Computed values

## NaCdPS4 [I-4, #82]
MACE-MPA-0 (machine-learned potential) results
volume: 26.9 Å³ per atom

## MgLa3Al2 [P-3m1, #164]
r2SCAN+D4 results
volume: 28.5 Å³ per atom

## Ti3NbRu4 [P4/mmm, #123]
PET-MAD-S 1.6 (machine-learned potential) results
volume: 15.0 Å³ per atom

## Ag4Al5 [P-1, #2]
EAM (force field) results
volume: 16.7 Å³ per atom